1. Heusler AlAu₂Sc: r²SCAN maximum phonon frequency ω_max at the Gamma point (no NAC) 236 cm-1, wavenumber of the softest optical phonon 62 cm-1, RMS phonon frequency 145 cm-1
2. cesium hydroxide (space group P3m1, No. 156): r²SCAN ρ 3.75 g/cm³, formation energy with respect to competing phases 69 meV/atom, cohesive energy Ec 3.29 eV per atom
3. BaN₄Th₂Zn (space group P3̄m1, No. 164): r2SCAN+rVV10 formation energy per atom -1.30 eV per atom
4. AsCl₆Nb₃ (space group P6̄, No. 174): r2SCAN+rVV10 ρ 3.70 g/cm³, cohesive energy Ec 4.44 eV per atom
5. C₂ClLa₂ (space group C2/c, No. 15): r2SCAN+rVV10 calculated band gap 0.00 eV
6. Li5AlB4 (space group R-3m): r²SCAN V/N 13.3 Å^3/atom
7. KPt2Te2 (space group P63/mmc): GGA-PBEsol resistivity ρ at 300 K 29.0 uOhm cm
8. BiKO₃Sr (space group P3̄, No. 147): r²SCAN calculated band gap 3.41 eV
9. Cl₅Cs₃I₂Pb₂ (space group I4/mmm, No. 139): HSE06 calculated smallest direct gap 2.97 eV
10. B₂O₁₂W₃ (space group P1, No. 1): r²SCAN V/N 14.6 Å^3/atom
11. CRu₃Th (111) surface (space group Pm3̄m, No. 221): r²SCAN surface formation energy 2.11 J m⁻²
12. AlCaHSi (space group P4/nmm, No. 129): linear response in PBEsol electron-phonon coupling parameter λel-ph 0.17